Calculated properties

We ran HSE06 on r2SCAN geometries on an In atom (bonded to 5 O at 2.08 to 2.27 Å) in amorphous InGaZnO4 of low density (4.75 g/cm³) (defect-free, quenched sample 8) (remark: such values missed their lab check, which had only other elements; a learned potential made the glass) and found that its quadrupole coupling C_Q of ¹¹⁵In is -167 MHz.